First-principles data

ScNaV$_{2}$O$_{7}$ [C2]
functional: PBEsol
m$_{e}$*: 1.90 m_e

LiAg$_{2}$TaSe$_{4}$ [I$\bar{4}$], uniaxial strain ε = -3% along [100]
functional: HSE06
remark: doubtful
m$_{e}$*: 0.72 m_e

ZrTeSe$_{4}$ [C2/m], (100) in-plane biaxial strain of -3%
functional: r2SCAN+D3(BJ)
m$_{e}$*: 0.49 m_e

SrZrTeO$_{6}$ [P312]
functional: HLE17
m$_{e}$*: 0.82 m_e